amorphous InGaZnO4, O atom (neighbours Ga at 1.85 Å (which has 4 O), Ga at 1.89 Å (4 O), Zn at 1.93 Å (4 O); 3.27 Å from the defect) at an O vacancy (charge +2; the missing O was bonded to 2 In and 1 Zn; nearest metals In at 2.2 Å, Ga at 2.4 Å, Zn at 2.7 Å, Ga at 3.0 Å and In at 3.0 Å) / r2SCAN with a full core hole (remark: such values missed their lab check; a learned potential made the glass) / ΔE_onset (O K-edge XAS, relative to the same atom without the defect): -0.07 eV / O K-edge absorption centroid shift relative to the same atom without the defect: 0.14 eV
amorphous In-Ga-Zn oxide (In:Ga:Zn = 5:1:6), O atom (neighbours Zn at 1.98 Å (which has 4 O), In at 2.07 Å (4 O), Zn at 2.09 Å (4 O), Zn at 2.13 Å (4 O); 2.54 Å from the defect) at an O vacancy (charge +2; the missing O was bonded to 2 In and 2 Zn; nearest metals In at 2.5 Å, Zn at 2.6 Å, Zn at 2.6 Å, Zn at 2.6 Å and In at 2.7 Å) / r2SCAN with a full core hole (remark: such values missed their lab check; a learned potential made the glass) / ΔE_onset (O K-edge XAS, relative to the same atom without the defect): -0.74 eV / O K-edge absorption centroid shift relative to the same atom without the defect: -0.23 eV